Calculated properties

amorphous HfO<sub>2</sub> with 6.7 OH/nm², HfCl4 adsorbed on a full inhibitor layer of benzoic acid (bound by PhCOOH + OH* → C7H5O2* + H2O; 5.0 per nm²), less one molecule per cell,, 1.19 nm² cell by HSE06-D3(BJ)//r2SCAN+rVV10 (remark: not checked against measurements; one patch of a glass that a learned potential made) -> molecular adsorption energy (negative if bound) -0.66 eV
bare (111) face of copper, reaction [C4H9S]* + SiH3(NSi2H6) → NSi2H6* + [C4H9S]SiH3 at a full inhibitor layer of butanethiol (bound by BuSH → C4H9S* + ½ H2; 6.1 per nm²), 1.48 nm² cell, gas at 10 Pa by transition-state theory on optB88-vdW//r2SCAN+rVV10 (remark: not checked against measurements; a surface atom is drawn up, over an unknown barrier; from a constrained structure, not a true saddle; the final products' energy is unknown; with estimated vibrations) -> log10 of the net rate per site in s⁻¹ at 150 °C, ignoring competing reactions -58.1, log10 of the net rate per site in s⁻¹ at 250 °C, ignoring competing reactions -47.4, log10 of the net rate per site in s⁻¹ at 350 °C, ignoring competing reactions -40.1
bare (0001) face of ruthenium, reaction [C5H14NSi]* + HfCp2Me2 → Me* + [C5H14NSi]Hf(C5H5)2Me* (HfCp2Me2 = bis(cyclopentadienyl)dimethylhafnium) at a full inhibitor layer of (dimethylamino)trimethylsilane (bound by SiMe3(NMe2) → SiC5H14N* + ½ H2; 1.9 per nm²), less one molecule per cell,, 1.57 nm² cell by r2SCAN+rVV10 (remark: not checked against measurements) -> adsorbed-product state energy with respect to the isolated reactants -0.38 eV
bare TiN(100), reaction C4H10N* + H2 → BuNH2 + H* at a full inhibitor layer of butylamine (bound by BuNH2 → C4H10N* + ½ H2; 5.6 per nm²), 1.78 nm² cell, gas at 10 Pa by transition-state theory on optB88-vdW//r2SCAN+rVV10 (remark: r2SCAN+rVV10 missed its lab check on layers' densities and losses; with estimated vibrations) -> log10 of the rate constant from the adsorbed state in s⁻¹ at 250 °C 9.5
amorphous SiO<sub>2</sub> with 4.1 OH/nm², reaction O-H* + Ru(EtCp)2 → O-Ru(EtCp)* + EtCpH (Ru(EtCp)2 = bis(ethylcyclopentadienyl)ruthenium) at a full inhibitor layer of trimethoxy(phenyl)silane (bound by SiPh(OMe)3 + H* → SiC8H11O2* + CH4O; 2.1 per nm²), less one molecule per cell,, 1.45 nm² cell, gas at 10 Pa by transition-state theory on rev-vdW-DF2//r2SCAN+rVV10 (remark: not checked against measurements; one patch of a glass that a learned potential made; the reference layer relaxed to a lower form; the slab has a lower form; with estimated vibrations) -> log10 of the desorption rate constant of the gaseous product in s⁻¹ at 250 °C 3.0
bare W(110), tricarbonyl(trimethylenemethane)ruthenium adsorbed on a full inhibitor layer of aniline (bound by aniline → C6H6N* + ½ H2; 2.7 per nm²), less one molecule per cell,, 1.48 nm² cell by transition-state theory on optB88-vdW//r2SCAN+rVV10 (remark: not checked against measurements; with estimated vibrations) -> molecular desorption activation energy from the local Arrhenius slope at 250 °C 2.73 eV, 150 °C rate constant for desorption as the intact molecule, as log10(k/s⁻¹) -12.2, 250 °C rate constant for desorption as the intact molecule, as log10(k/s⁻¹) -6.0, 350 °C rate constant for desorption as the intact molecule, as log10(k/s⁻¹) -1.8
bare TiSi<sub>2</sub>(001) in the C54 phase, MoO2Cl2 adsorbed on a full inhibitor layer of bis(dimethylamino)dimethylsilane (bound by SiMe2(NMe2)2 → SiC4H12N* + C2H6N*; 1.3 per nm²), less one molecule per cell,, 1.57 nm² cell, gas at 10 Pa by transition-state theory on optB88-vdW//r2SCAN+rVV10 (remark: not checked against measurements; its electronic state is in doubt; the slab has a lower form; with estimated vibrations) -> lg θ<sub>eq</sub> for molecular adsorption at 400 °C, with no reactions considered 0.0